Calculated properties

## Zn5SeTe4 [I-4], (100)-oriented surface, 4.7-Å-thick slab
DFT (PBE) results
electron affinity: 3.5 eV

## magnesium fluoride (MgF2), thin film exposing the (100) face, thickness ~9 Å, Cl replacing the outermost F atoms
DFT-LDA results
ionization potential: 7.4 eV